Calculated properties

Formula, Space group, System, Method, Remark, Result, observed
LiSeAsS, Cm, "(010) slab, thickness t = 7.9 Å", HSEsol, -, computed lowest direct bandgap 1.240 eV, -
Ba4SbBr5, C2/m, "(110) surface, 14.2 Å film", DFT (PBEsol), -, computed lowest direct bandgap 1.387 eV, -
TlIO4, I4_1/a, "(100) slab, thickness t = 8.8 Å", HISS, -, computed lowest direct bandgap 4.300 eV, -
SrAg2GeS4, Pmn2_1, "(110) slab, thickness t = 10.6 Å", HSEsol, -, computed lowest direct bandgap 2.944 eV, -
ordered Hf0.5Ti0.5S0.5Se1.5, Pm, "sheet, 3-layer-thick film", HSE06+D3(BJ), -, computed lowest direct bandgap 0.653 eV, -
ordered Mg0.5Cd0.5Te, Pmc2_1, "(110) slab, thickness t = 7.9 Å", hybrid DFT (HSE06), -, computed lowest direct bandgap 2.718 eV, -
LaSe2, Immm, "(100) slab, thickness t = 4.3 Å", GW (G0W0 from r2SCAN), -, computed lowest direct bandgap 3.961 eV, -
AgPS, Pnma, -, HISS, -, computed lowest direct bandgap 1.398 eV, -
Te2Se, R3m, -, LDA (VWN), -, computed lowest direct bandgap 0.684 eV, -
Cs2BaCd2Se4, C2/m, -, HISS+SOC, -, computed lowest direct bandgap 2.593 eV; hole eff. mass (directional harmonic avg.) 0.859 m_e, -
scheelite-type RbO4I, -, "(001) slab, thickness t = 9.7 Å", hybrid DFT (HSE06), doubtful: two programs disagree under PBEsol, computed lowest direct bandgap 4.860 eV, -
LiAlH4, I4_1/a, -, HSEsol, -, computed lowest direct bandgap 4.849 eV, -
YHBrI, P-3m1, "sheet, 1 ML", HISS+SOC, -, computed lowest direct bandgap 4.478 eV; hole eff. mass (directional harmonic avg.) 0.973 m_e, -
Al2Se3, Imm2, "(110) slab, thickness t = 18.1 Å", HSE03, -, computed lowest direct bandgap 2.768 eV, "bulk Al2Se3 (defect wurtzite, P63mc): band gap = 3.1 eV (300 K)"
MgPb3S4, R-3m, "(10-10) slab, thickness t = 3.5 Å", DFT (r2SCAN), -, computed lowest direct bandgap 0.464 eV, -
Rb2MgHF3, Immm, "(100) slab, thickness t = 8.1 Å", r2SCAN+rVV10, -, computed lowest direct bandgap 4.278 eV, -
ordered In0.5Al0.5Cl3, C2, "sheet, 1 ML", HSE06+D3, -, computed lowest direct bandgap 5.532 eV, -
HgZnSSe, Pm, "(010) surface, 10.1 Å film", vdW-DF2, -, computed lowest direct bandgap 0.996 eV, -
PH4Br, P4/nmm, "sheet, 1 layer", GLLB-SC, -, computed lowest direct bandgap 8.255 eV, -
ordered PtS0.5Se1.5, Pm, -, HSE06+D3, -, computed lowest direct bandgap 0.725 eV, -
Sn5S6, C2/m, "(010) slab, thickness t = 16.9 Å", HISS, -, computed lowest direct bandgap 0.946 eV, -
Ba2InO3F, P4/nmm, "(100) slab, thickness t = 4.2 Å", DFT (PBEsol), -, computed lowest direct bandgap 1.840 eV, -
Co2MoSi3, R3m, -, HSEsol, -, computed lowest direct bandgap 1.456 eV, -
Cu2CrS4, I-42m, -, hybrid DFT (HSE06), -, computed lowest direct bandgap 1.421 eV; hole eff. mass (directional harmonic avg.) 0.678 m_e, -